First-principles data

tetragonal TiAlC2 [#123] / DFT (LDA) (remark: without LO-TO splitting) / top optical phonon 616 cm-1
VMoSi2Ge2 [Cm] / DFT-r2SCAN / theoretical band gap 0.0 eV
trigonal InAl3N3P [#156] / PBEsol+D3(BJ) / density of states within about 0.2 eV of the Fermi level 0.073 states/eV per atom
rhombohedral BiAlO3 [#167] / DFT-PBEsol / density 8.796 g/cm³ / mean distance to the nearest neighbour 2.003 Å / lattice constant a 5.361 Å / lattice constant c 12.93 Å / mean distance from the Bi site to its 12 nearest neighbours 2.675 Å; vs expt.: BiAlO3 (perovskite, R3c): density 8.201 g/cm³ (from unit-cell volume)
tetragonal Ta8Pd [#139] / DFT-PBEsol (remark: without LO-TO splitting) / top optical phonon 177 cm-1
hexagonal Cs2AgAuTe2 [#187], +1% [0001] uniaxial strain / DFT-r2SCAN / lattice constant a 4.792 Å / lattice constant c 11.36 Å / density 6.074 g/cm³ / mean distance to the nearest neighbour 3.165 Å / shortest distance from Te to its first shell of neighbours 2.766 Å / longest distance from Te to its first shell of neighbours 2.766 Å
tetragonal ordered Sr0.5Ba0.5TiN2 [#99] / SevenNet-l3i5 (machine-learned potential) / shear modulus (Hill average) 42.35 GPa / Young's modulus (Hill average) 111.6 GPa / elastic constant C11 165.9 GPa / elastic constant C12 131.9 GPa / elastic constant C13 52.60 GPa / elastic constant C33 139.6 GPa
hexagonal Hf6PtAl2 [#189], P = 4 GPa / DFT-r2SCAN / density of states within about 0.2 eV of the Fermi level 0.720 states/eV per atom